Calculated properties

| Crystal | Space group | System | Method | Work function [eV] | experiment |
|---|---|---|---|---|---|
| BiGaPd2Zr2(001) surface | I-42d | Zr termination above GaBi | DFT-r2SCAN | 3.64 | - |
| Zr2MgN(10-11) surface | R-3m | Zr termination above N | DFT-r2SCAN | 3.27 | - |
| Nb4B3C2(110) surface | Cmcm | Nb termination above Nb and C | DFT-r2SCAN | 3.95 | - |
| AlCr2C MAX phase(10-11) surface | - | Al termination above Cr and C | DFT-r2SCAN | 4.53 | - |
| CsCl-type CoSc(111) surface | - | Co termination above Sc | DFT-r2SCAN | 3.38 | - |
| SnZnCu2Se3S(1-10) surface | P1 | CuSnSeS termination above ZnSe | DFT-r2SCAN | 5.28 | - |
| AlFe4Si3(101) surface | P4/mmm | 2 Fe termination above 2 Si | DFT-r2SCAN | 4.23 | - |
| ThCr2Si2-type Pd2SrSb2(101) surface | I4/mmm | half a layer of Sr termination above Pd | DFT-r2SCAN | 2.85 | - |
| L12 ZnPt3(110) surface | Pm-3m | half a layer of Pt termination above PtZn | DFT-r2SCAN | 5.01 | - |
| Rh3ScC(100) surface | Pm-3m | Rh2C termination above ScRh | DFT-r2SCAN | 5.32 | - |
| CsCl-type RhYb(110) surface | - | RhYb termination above RhYb | DFT-r2SCAN | 3.46 | - |
| Al3Cr4Sc2C3(110) surface | C2/c | Sc termination above Al | DFT-r2SCAN | 3.48 | - |
| AlNiHf(11-21) surface | P-62m | NiAl termination above Hf | DFT-r2SCAN | 4.49 | - |
| Pd5La3Si(101) surface | Imma | half a layer of Pd termination above La | DFT-r2SCAN | 2.69 | - |
| A15 PtV3(100) surface | Pm-3n | half a layer of V termination above V2Pt | DFT-r2SCAN | 4.37 | - |
| Ni4LaSi(010) surface | Cmmm | half a layer of LaSi termination above Ni | DFT-r2SCAN | 3.13 | - |
| LaZn2Al | Cmcm | (110) surface, ending in 2 Zn over Al | DFT-r2SCAN | 4.22 | - |
| Rh2MgSc3(101) surface | P4/mmm | Sc termination above Rh | DFT-r2SCAN | 3.22 | - |
| AlTiCu2(111) surface | Fm-3m | Ti termination above Cu | DFT-r2SCAN | 3.21 | - |
| Y7In3N2 | Cmmm | (001) surface, ending in Y5N2 over Y2In3 | DFT-r2SCAN | 3.27 | - |
| Ru7B3 | P63mc | (10-11) surface, ending in B over 4 Ru | DFT-r2SCAN | 4.83 | - |
| IrMn2Ba3O9(10-14) surface | R-3m | half a layer of O termination above Mn2O2 | DFT-r2SCAN | 5.29 | - |
| ThNi2Si2 | I4/mmm | (103) surface, ending in Ni over Si | DFT-r2SCAN | 3.93 | - |
| YV6Sn6 | P6/mmm | (0001) surface, ending in 2 Sn over Sn | DFT-r2SCAN | 4.68 | - |
| cubic ReO3(111) surface | - | half a layer of O termination above Re | DFT-r2SCAN | 6.07 | ReO3 (Pm-3m): work function = 6.75 eV (film, polycrystalline) |
| Sn2Nb3ZrC2(10-10) surface | P3m1 | Sn (out of ZrNbSn) termination above 2 Nb (out of Nb2Sn) and 2 C | DFT-r2SCAN | 3.68 | - |
| LuBa2O4(101) surface | I4/mmm | Ba termination above O | DFT-r2SCAN | 2.54 | - |
| IrSrP(111) surface | P213 | half a layer of Sr termination above P | DFT-r2SCAN | 3.51 | - |
| TaGe2(10-10) surface | P6222 | half a layer of Ta termination above 2 Ge | DFT-r2SCAN | 4.27 | - |
| Mg3GeN(111) surface | Pm-3m | half a layer of N termination above Mg3Ge | DFT-r2SCAN | 4.26 | - |
| Ni5EuAs3(001) surface | Cmcm | EuAs termination above Ni | DFT-r2SCAN | 3.08 | - |
| Ag3Ca5(110) surface | I4/mcm | 2 Ca termination above Ca2Ag2 | DFT-r2SCAN | 2.84 | - |